DFT results

crystal  symmetry  system  functional  remark  result
intermetallic TaMoCu₃Ni₃  P6̄m2, No. 187  superlattice period 1 + 1  GGA-PBEsol  -  volume 12.2 Å³/atom
InGaAl₂Sb₄ (indium gallium aluminum antimonide)  P222, No. 16  -  r2SCAN+D3(BJ)  -  density of states within about 0.4 eV of the Fermi level 0.352 states/eV per atom
LaCoNi  Imma  -  r²SCAN  doubtful: it includes the strain energy of another functional's geometry  formation energy -0.10 eV/atom
antiperovskite Ti₃TlN  -  -  LAK  doubtful: it includes the strain energy of another functional's geometry  formation energy -0.63 eV/atom